formula & space group & method & result \\
\hline
BeSnAsP & #9 & r²SCAN shifted to the HSE06 gap & n(589 nm) at 12° from c 3.55; refractive index for 589 nm light polarised parallel to the b-axis 3.84; RI at 589 nm (vibration direction 23° from a) 3.88 \\
Li3Sc3GeS8 & R-3m & r²SCAN shifted to the HSE06 gap & ordinary-ray index of refraction at a wavelength of 589 nm 2.85; index of refraction for c-polarized light (589 nm) 2.50 \\
NaMg2TcN4 & #31 & r²SCAN shifted to the HSE06 gap & n_a(589 nm) 2.51; refractive index for 589 nm light polarised parallel to the b-axis 2.54; index of refraction for c-polarized light (589 nm) 2.52 \\
C10H9CuN2O8 & #2 & r²SCAN+rVV10 shifted to the HSE06 gap & n(589 nm) at 12° from c 1.61; principal refractive index at 589 nm (51° from b) 2.04; principal refractive index at 589 nm (40° from b) 2.19 \\
K3AlBi2 & #72 & r²SCAN+rVV10 shifted to the HSE06 gap & n_a(589 nm) 3.31; refractive index for 589 nm light polarised parallel to the b-axis 2.91; index of refraction for c-polarized light (589 nm) 3.57 \\
CaZnP & #12 & r²SCAN shifted to the HSE06 gap & index of refraction for c-polarized light (589 nm) 3.84; refractive index n at 589 nm for polarisation normal to (100) 4.09; refractive index for 589 nm light polarised parallel to the b-axis 4.15 \\
AgPbAsO4 & #2 & r²SCAN shifted to the HSE06 gap & RI at 589 nm (vibration direction 43° from a) 2.09; principal refractive index at 589 nm (37° from b) 2.13; n(589 nm) at 40° from c 2.16 \\
CsRb2Tl3F6 & #12 & r²SCAN shifted to the HSE06 gap & n(589 nm) at 32° from c 1.75; RI at 589 nm (vibration direction 45° from a) 1.78; refractive index for 589 nm light polarised parallel to the b-axis 1.78 \\